DFT results

At the r²SCAN+rVV10 level, ZrO2:(Sc,H) in the polar Pca2₁ phase, 6.25% cation-site Sc and 3.12% anion-site H (σ = 0, one Zr30Sc2O62H2 SQS supercell, coherent polarization reversal with polar/spacer layer exchange) shows a mean travel of the anions relative to the cations of 0.567 Å and an effective charge of an anion over its travel of -1.94 e. According to PBEsol, W substituting for Cu at the Σ5 (210)[001] symmetric tilt grain boundary in fcc Cu (one W atom per 0.14 nm² of boundary, pulled along its normal at 0 K with the lateral lattice held, 30-site bicrystal 3.6 Å across at its narrowest with boundaries 12 Å apart) (remark: not checked against measurements; too small to tell from the scatter between runs) has a change in the ideal tensile strength from the clean boundary's of 7.4 %. According to transition-state theory on PBEsol, isolated Mo(ads) on biaxially strained Ti(0001) (ε = −3%, compressive) (remark: not checked against measurements; a lower route may have been missed; probably depends on the cell's size; the program warned about an electronic state; functionals disagree on its spin; the clean slab's structure differs between functionals; the prefactor is assumed, and may be tenfold off) has a rate per path of hopping in the easiest direction (25 °C) of 1.3e+08 s⁻¹, a rate per path of hopping in the easiest direction (100 °C) of 1.5e+09 s⁻¹, a rate per path of hopping in the easiest direction (250 °C) of 2.4e+10 s⁻¹ and a rate per path of hopping in the easiest direction (400 °C) of 1.2e+11 s⁻¹. According to r²SCAN+rVV10, the band of the symmetric Mo-Cl stretch of Cl bonded to Mo (one mode per cell) at the reacting site after the step O-H* + MoCl5 → O-MoCl4* + HCl on α-cristobalite SiO2(101) with 4.9 single silanols per nm² (1.6 nm² cell) (remark: not checked against measurements; the product may have lower forms; less sure, as it couples to atoms that were held) has an infrared intensity (per cell, field normal to the surface) of 15 km/mol. At the rev-vdW-DF2 level, the reaction Co(iPr-amd)2* → Co(CH3CH(CH3)NC(CH2)NCH(CH3)CH3)(iPr-amd)* + H* on Si-terminated CoSi2(111) precovered with 16.1 Si per nm² (1.49 nm² cell, iPr-amd: N,N'-diisopropylacetamidinate) (remark: this method missed its lab check on clean surfaces' barriers) shows an activation barrier from the adsorbed reactant of 1.19 eV and an energy of the transition state relative to the gas-phase reactant of -0.41 eV. According to RPBE on r²SCAN geometries, an extra Sn atom in amorphous TiN (relaxed from the largest voids, mean over sites) (remark: the same calculation in r2SCAN missed its lab check; a learned potential made the glass; the glass settled further at some sites; an estimate, as the glass settled further at some sites; single hops understate the barrier to diffusion) has a solution energy at the easiest hop's saddle (against bulk Sn) of 4.43 eV. At the r²SCAN+rVV10 level, the band of the skeletal bend at W bonded to five F and three Ru (mixed with the Ru-F stretch of F bonded to Ru and W; the lower in wavenumber of 2 such; one mode per cell) at the reacting site before the step WF5* → WF4* + F* (earlier: WF6 dissociates at its bond to F) on clean Ru(0001) surface (1.0 nm² surface cell) shows a share of the named motion in the band of 41 %. According to rev-vdW-DF2, SnSSe(S-Sn-Se)/SnSe2 on sliding AbC AcB → AbC BaC, SnSSe on top and its atoms listed from the bottom (stacking notation starts at the bottom, capitals mark anions, common in-plane lattice imposed on the layers) (remark: not checked against measurements) has a lattice constant of 3.797 Å, a change in the electrostatic potential step (vacuum above minus below) of -85.3 mV and a switchable 2D polarization (half the magnitude of the change in the vertical dipole per area) of 0.378 pC/m. According to ωB97M-V//PBE0-D3(BJ), the gas-phase reaction Fe(iPr-amd)2 + NH3 → Fe(NH2)(iPr-amd) + HiPr-amd (iPr-amd: N,N'-diisopropylacetamidinato) (remark: not checked against measurements) has a Gibbs energy of reaction at 700 K and 1 bar of 28 kJ/mol. At the r²SCAN on HSE06 geometries level, the complex formed by the As vacancy and a Si dopant on a Ga site in GaAs (gallium(III) arsenide) (charge +1, spin 1/2, about Cs symmetry, nucleus: Ga with 4 As at 2.44 to 2.49 Å, 4.04 Å from the atom with the most spin, mean of 2 alike) (remark: this charge is never the stable one) shows a net spin on the atom (in its Voronoi cell) of 0.027 electrons. According to BEEF-vdW on rescaled rev-vdW-DF2 geometries, inward diffusion of B at the Al/Co-terminated CoAl(110) surface (1.5 B atoms/nm², from its most stable site on the surface to that up to 2.15 Å deep) (remark: not checked against measurements) has an overall barrier (without zero-point energy) of 1.55 eV. According to HSE06 ΔSCF on r²SCAN+rVV10 geometries, a C atom (in C8H25HfN4; bonded to 3 H and N; C-N 1.45 Å; one of 6 alike) of reacted Hf(NMe2)4 (turned into C8H25HfN4 (with H from the slab, on Hf and O)) on hydroxylated monoclinic HfO2(001), with 7.6 bridging OH per nm² (coverage 0.95 per nm²) (remark: not checked against measurements; other products may be lower) has a core-level C 1s binding-energy shift (relative to C bonded to 3 H and N in gaseous Hf(NMe2)4, a mean over 8 such atoms) of 0.14 eV. According to detailed balance with unit sticking on r²SCAN+rVV10//rev-vdW-DF2, the HfF4/HfSi(210) adsorption system (Si-terminated surface, crystal axes chosen so that b < c < a) (remark: the same calculation in rev-vdW-DF2 missed its lab check on binding energies) has a log10 of the desorption rate constant in s⁻¹ (200 °C) of -10.7, a log10 of the desorption rate constant in s⁻¹ (300 °C) of -5.8 and a log10 of the desorption rate constant in s⁻¹ (400 °C) of -2.5. According to transition-state theory with Eckart tunneling on PBE0-D3(BJ)//ωB97X-D3(BJ), the formation of RuH(dmbd)F(CO)2 by gas-phase oxidative addition of HF to Ru(dmbd)(CO)2 (dmbd: 2,3-dimethylbutadiene) (remark: the same calculation in ωB97M-V missed its lab check on rates; part of the path wasn't followed, so the barrier may be higher; may be far slower at low pressure) has a log10 of the rate constant in cm³ molecule⁻¹ s⁻¹ (100 °C, high-pressure limit) of -24.8, a log10 of the rate constant in cm³ molecule⁻¹ s⁻¹ (200 °C, high-pressure limit) of -22.4, a log10 of the rate constant in cm³ molecule⁻¹ s⁻¹ (300 °C, high-pressure limit) of -20.8 and a log10 of the rate constant in cm³ molecule⁻¹ s⁻¹ (400 °C, high-pressure limit) of -19.6. According to LAK on r²SCAN geometries, a Ga atom (bonded to 4 O; 3.04 Å from the defect) at interstitial H (charge +1; as a hydroxyl; nearest metals Zn at 2.3 Å, Zn at 2.5 Å, Ga at 2.6 Å, Zn at 2.8 Å and Zn at 2.9 Å) in amorphous Ga-Zn oxide (Ga:Zn = 1:2) (remark: such values missed their lab check; a learned potential made the glass) has a quadrupole coupling C_Q of ⁷¹Ga of -11.8 MHz. At the r²SCAN level, an O atom (bonded to 1 In and 2 Ga; 3.25 Å from the defect) at an O vacancy (charge +2; the missing O was bonded to 2 In and 1 Ga; nearest metals In at 2.3 Å, Ga at 2.7 Å, In at 2.8 Å, Ga at 3.1 Å and Ga at 3.3 Å) in amorphous mixed oxide of indium, gallium and zinc in the atomic proportions 1:4:1 (remark: not checked against measurements; a learned potential made the glass; without the cell's charged background, about 0.2 eV higher per unit of positive charge; with the core hole its sign may differ) shows an initial-state O 1s binding-energy shift (relative to its element's mean in the defect-free film) of 0.12 eV and an initial-state O 1s binding-energy shift (relative to the same atom without the defect) of 0.03 eV.